{"compound": "amorphous HfO2 with 6.7 OH per nm², then modified (added HF: 6.7 per nm²)", "system": "recoil ejection of H2O from the surface, kick along the outward normal to the group H2O as a whole, which has no covalent bonds to the surface and whose H is outermost, 1.19 nm² cell at 0 K, one trajectory after a recoil of 1.017 eV", "method": "r2SCAN molecular dynamics", "remark": "may be off, as the trajectory didn't conserve energy well; a learned potential made the glass", "greatest force pulling the H2O back [eV/Å]": 0.56, "rise of the H2O at the greatest force [Å]": 0.61, "angle of its flight from the normal (as the H2O comes clear) [degrees]": 15, "kinetic energy of its lateral motion (as the H2O comes clear) [eV]": 0.02, "kinetic energy of its rotation and vibration (as the H2O comes clear) [eV]": 0.01, "kinetic energy of the slab (as the H2O comes clear) [eV]": 0.04}